DFT results

| crystal | space group | functional | remark | formation energy [eV/atom] |
|---|---|---|---|---|
| Ba2 O1 Se3 Si1 | No. 11 | DFT-PBEsol | - | -1.80 |
| Hf5Ti3W6 | Pm | BEEF-vdW | doubtful: it includes the strain energy of another functional's geometry | 0.11 |
| Ge3 Sn1 Te4 | No. 166 | MACE-MPA-0 (machine-learned potential) | - | -0.15 |
| Al2 Ir1 Sr2 | No. 12 | PBEsol+SOC | doubtful: it includes the strain energy of another functional's geometry | -0.37 |
| C2H7N3Se2 | P-1 | r2SCAN+D3(BJ) | - | 0.01 |
| Re3 S4 Se2 | No. 156 | LAK | doubtful: it includes the strain energy of another functional's geometry | -0.23 |
| Ge1 Se2 Sn1 | No. 12 | optB88-vdW | doubtful: it includes the strain energy of another functional's geometry | -0.35 |
| Pb2 Se1 Te1 | No. 74 | DFT-PBEsol | - | -0.44 |
| S4 Se1 Sr3 Te1 Zn3 | No. 5 | BEEF-vdW | - | -1.30 |
| N4 Ti1 V1 Zr1 | No. 36 | DFT-PBEsol | - | -1.45 |
| C3 Y2 Zr1 | No. 164 | DFT-PBEsol | - | -0.31 |
| K1 O3 Ru1 | No. 14 | DFT-PBEsol | - | -1.24 |
| Al1 Se2 | No. 1 | HSE06+D3(BJ) | doubtful: it includes the strain energy of another functional's geometry | -0.71 |
| B2 Ge1 Mg1 N4 | No. 121 | DFT (LDA) | - | -0.82 |
| Ba2 Mo2 N1 O5 | No. 123 | r2SCAN+rVV10 | - | -2.46 |
| AgInSn | R3m | DFT-PBEsol | doubtful: it relaxed to a cell whose proportions differ from the given one's by over 8% | 0.05 |
| La3 Te4 | No. 220 | MACE-MPA-0 (machine-learned potential) | - | -1.65 |
| Cs1 O2 Tm1 | No. 166 | DFT-PBEsol | - | -2.48 |
| Pd5 Si3 | No. 65 | DFT-PBEsol | - | -0.53 |
| Hf1 S2 Ta1 Te2 | No. 156 | vdW-DF | doubtful: it includes the strain energy of another functional's geometry | -0.96 |
| Br4 Cl2 Cs2 Ti1 | No. 139 | SevenNet-0 (machine-learned potential) | - | -1.75 |
| Hg2 Mg1 Se4 Zn1 | No. 40 | DFT (LDA) | doubtful: it includes the strain energy of another functional's geometry | -0.54 |
| Ge1 Ni1 Pd1 Si1 Sr1 | No. 28 | DFT-PBEsol | - | -0.66 |
| Cu12 Dy1 Fe1 | No. 226 | DFT-PBE | - | -0.01 |
| Al4 Mn8 Ta3 Ti1 | No. 221 | DFT (r2SCAN) | doubtful | -0.26 |
| Cd3 Mg1 Se1 Te3 | No. 156 | DFT-PBEsol | - | -0.52 |
| Cu1 Ir4 Ni3 | No. 2 | MACE-MPA-0 (machine-learned potential) | - | 0.04 |
| Cd4 Ge3 La4 Si1 | No. 5 | DFT (LDA) | doubtful: it includes the strain energy of another functional's geometry | -0.56 |
| OsTl2 | Fddd | DFT-PBEsol | - | 0.91 |
| Co2 Pt1 Ti1 | No. 11 | BEEF-vdW | doubtful: it includes the strain energy of another functional's geometry | -0.40 |
| Ag15 Pt1 | No. 187 | DFT-PBEsol | - | 0.01 |
| Cu2 Fe4 Hf1 Ti5 | No. 139 | DFT (r2SCAN) | - | -0.14 |